| compound | symmetry | system | theory | remark | result |
|---|---|---|---|---|---|
| gas-phase abstraction Ru(EtCp)(dmpd) + OH → Ru(cyclo[C(CHCH3)CHCHCHCH])(dmpd) + H2O | - | dmpd: 2,4-dimethylpentadienyl | ωB97X-D3(BJ) | - | ΔS_rxn at 298 K and 1 bar 23.2 J/(mol K); zero-point energy correction to the reaction enthalpy -4.9 kJ mol⁻¹ |
| Ge dangling bond (backed by two O and one Ge) with added F near the interface of GeO2 on Ge(001) (model 2) | - | depth in a-GeO2 = 1.2 Å, relative to interface 1 | HSE06 | one site in one model | total spin magnetic moment (q = 0) 0.00 μ_B; nearest-neighbor distance of the F atom, to Ge, charge state 0 1.73 Å; atomic charge of F in the intrinsic atomic orbital basis, charge state 0 -0.51 e |
| GaInO4Zn | P2/m | Si(Ga)–V(Ga), row-ordered Ga/Zn, q = -1, S = 1/2, approximately C1 symmetry | HSE06 | this charge is never the stable one | total spin-up minus spin-down population of the Ga atoms -0.01 electrons; total spin-up minus spin-down population of the In atoms 0.00 electrons; total spin-up minus spin-down population of the O atoms 0.99 electrons; total spin-up minus spin-down population of the Si atoms 0.00 electrons; total spin-up minus spin-down population of the Zn atoms 0.02 electrons |
| gaseous SeH(OtBu) | - | name: (tert-butoxo)hydridoselenium | binary-encounter-Bethe (BEB) theory on Hartree-Fock orbitals with an ωB97M-V threshold | not checked against measurements | electron-impact TICS at 10 eV 0.269 Å²; electron-impact TICS at 12 eV 0.753 Å²; electron-impact TICS at 15 eV 2.04 Å²; electron-impact TICS at 20 eV 5.46 Å²; electron-impact TICS at 30 eV 10.6 Å²; electron-impact TICS at 50 eV 15.0 Å² |
| amorphous Ta2O5 surface bearing 4.7 OH groups per nm² | - | MoO2Cl2 adsorbed on a full inhibitor layer of butanethiol (bound by BuSH + OH* → C4H9S* + H2O; 3.1 per nm²), cell footprint 1.27 nm² | transition-state theory on rev-vdW-DF2//r2SCAN+rVV10 | not checked against measurements; one patch of a glass that a learned potential made; the slab has a lower form; with estimated vibrations | log10(k_des/s⁻¹) for molecular desorption at 250 °C 11.8 |
| gas-phase dipolar dissociation e⁻ + GeH → Ge⁺ + H⁻ + e⁻ | - | - | PBE0-D3(BJ)//ωB97X-D3(BJ) | not checked against measurements | thermochemical threshold at 0 K 9.98 eV |
| gaseous CaF | - | name: calcium monofluoride | ωB97M-V without VV10//ωB97X-D3(BJ) | - | μ 3.17 D |
| gaseous dichlorobis(cyclopentadienyl)hafnium (HfCp2Cl2) | - | Cl atom (bonded to Hf; one of 2 alike), free molecule | PBEsol ΔSCF on r2SCAN+rVV10 geometries | its lab check passed, but lacked some of these elements | Cl 2p3/2 XPS binding energy on the vacuum scale with single-line experimental calibration 204.28 eV; Cl 2p3/2 BE shift (reference: Cl attached to H in HCl vapor) -3.11 eV |
| rock-salt AsY | Fm-3m | relaxed using the r2SCAN functional | r2SCAN | - | ballistic conductance per unit area across the (001) plane 0.0714 ×10¹⁵ S/m²; ballistic conductance per unit area across the (110) plane 0.0729 ×10¹⁵ S/m²; ballistic conductance per unit area across the (111) plane 0.0742 ×10¹⁵ S/m² |
| P on Sn's site in free-standing monolayer 1T-SnS2 | - | - | HSE06 | such sites, shapes and spins missed their lab check | net spin polarization N_↑ − N_↓ in the +2 charge state 1 μ_B; dNN(P–S), q = +2 2.05 Å; Bader charge of the P atom in charge state +2 1.46 e; net spin polarization N_↑ − N_↓ in the +1 charge state 0.0 μ_B; dNN(P–S), q = +1 2.06 Å; Bader charge of the P atom in charge state +1 1.41 e |
| non-crystalline In–Ga–Zn oxide with [In]:[Ga]:[Zn] = 1:3:2 | - | Ga atom (bonded to 4 O; 2.64 Å from the defect) at an O vacancy (charge +2; the missing O was bonded to 1 In and 3 Ga; nearest metals Ga at 2.2 Å, In at 2.3 Å, Ga at 2.5 Å, Ga at 2.6 Å and Ga at 3.0 Å) | LAK on r2SCAN geometries | such values missed their lab check; a learned potential made the glass | C_Q (e²qQ/h) of ⁷¹Ga 30.1 MHz |
| gaseous BH3(OH2) | - | name: aquatrihydridoboron | PBE0-D3(BJ)//ωB97X-D3(BJ) | not checked against measurements; the ion is at best metastable | vertical electron detachment energy of the weakly bound anionic fragment complex 0.72 eV |